[r2SCAN] zinc blende ZnS doped with 33.3% Mg on the cation sites, fully relaxed, single Zn32Mg16S48 SQS (remark: not checked against measurements): relative energy (wurtzite phase = 0) = 0.8 meV per formula unit
[harmonic transition-state theory on optB88-vdW//rev-vdW-DF2] reaction Al(N(CH3)2)2(Cp)* → Al(N(CH3)2)(Cp)* + N(CH3)2* on Al/Cu-terminated θ-CuAl2(101) (remark: the same calculation in rev-vdW-DF2 missed its lab check on barriers): log₁₀(k_−1/s⁻¹), reverse step, per site with θ = 1 for each reacting adsorbate, T = 300 °C = 7.5, log10 of the reaction probability per gas-surface collision at 300 °C = 0.0
[DD-r2SCAN] monoclinic HfO2, F_i-Ca_Hf complex, μ_tot(q = -2) = 1 μB, μ_tot(q = -3) = 0 μB, q = -2 in a metastable atomic configuration (remark: one charge is never the lowest (negative U); the host also self-traps holes; such values missed their lab check): PL band width W(0 K) for hole capture by the -3 state = 0.52 eV
[DD-r2SCAN] c-In2O3, Br_O, M_tot = 1 μ_B at q = +2, M_tot = 0 μ_B at q = +1 (remark: the host itself traps this carrier about as well): E(2+/+) - E_VBM = 0.85 eV, E_CBM - E(2+/+) = 2.67 eV
[optB86b-vdW on r2SCAN geometries] Ni2Si in Pnma, vacancy-assisted niobium migration, at a Ni lattice site with a paired Ni vacancy, cell axes ordered b < a < c, rich limits bounded by the pure elements or by spontaneously forming vacancies, no competing compounds included (remark: the same calculation in r2SCAN missed its lab check; diffusion in real samples may be far faster): activation energy of diffusion with equilibrium vacancies, Ni-rich = 2.68 eV, activation energy of diffusion with equilibrium vacancies, Si-rich = 1.87 eV
[DD-r2SCAN] wurtzite GaN in P63mc, V_N-Mn_Ga complex, μ_tot(q = +1) = 4 μB, μ_tot(q = 0) = 5 μB, q = +1 in a metastable atomic configuration: configuration coordinate displacement ΔQ for the +1/0 transition = 2.23 amu^½ Å, largest single-atom relaxation between charge states +1 and 0 = 0.22 Å
[ωB97M-V/SMD//B3LYP-D4] the second transition state in the aqueous cleavage of the Si-C bond of SiF3-CH2F (a cluster model of a low-k film, as made or after a plasma) by HF2⁻, 3 further explicit waters, etchant at 1 mol/L, associative path; at this point: Si-F forms and H transfer: bond order (Wiberg) of the Si–C linkage to the departing fragment = 0.70, intrinsic atomic orbital partial charge on the central silicon atom = 1.92 e, IAO partial charge of the leaving carbon atom = -0.39 e, WBI(Si–F, forming) = 0.16
[binary-encounter-Bethe (BEB) theory on Hartree-Fock orbitals with an ωB97M-V threshold] gaseous Ti(OMe)4(SMe2), name: (dimethyl sulfide)tetramethoxotitanium (remark: not checked against measurements): peak value of the total electron ionisation cross-section Q_ion = 29.5 Å², incident electron energy at maximum ionization cross section = 82 eV